Simulation summary

Calculations on Cs2HgH2Br6 in C2/m, No. 12 with r²SCAN+rVV10 yield a formation energy relative to the convex hull of 48 meV/atom, an E_coh per atom of 2.42 eV/atom, a crystallographic density D_x of 4.59 g/cc and a spin-orbit-corrected formation energy per atom of -0.978 eV/atom.

With r²SCAN, we obtain for BaScGa2 in P4/mmm, No. 123 a real part of the relative permittivity at 633 nm of -3.0 and a dielectric loss factor ε″ at 633 nm wavelength of 25.

With r²SCAN + SOC, we obtain for LiHfCoSn in F-43m, No. 216 a r2SCAN band gap with spin-orbit coupling of 1.20 eV.

Calculations on Sn-119 Mossbauer data on Pt2InSn in P-6m2, No. 187 with r²SCAN yield a Sn isomer shift δ (vs. CaSnO3 or SnO2) of 1.82 mm/s, a QS(Sn) of -0.48 mm/s, an electric field gradient V_zz at Sn of 5.83 ×10²¹ V/m² and an asymmetry parameter of the electric field gradient at Sn of 0.00.